DFT results

Q: What does DD-r2SCANH give for Mg2ZnO3 (space group Cc) (-1.2% biaxial strain in the (001) plane)?
A: The calculated band gap is 5.91 eV.

Task: estimate the HISS result for TiPtCu (space group P4/nmm).
Answer: calculated band gap 0.00 eV

When BaO (Fm-3m) is measured, the band gap is 3.8 eV.
Q: What does GW (G0W0@PBEsol) give for BaO (space group F-43m)?
A: The calculated band gap is 3.51 eV.

Task: estimate the HSE12s result for ZrPt2Zn (space group P4/mmm).
Answer: calculated band gap 0.00 eV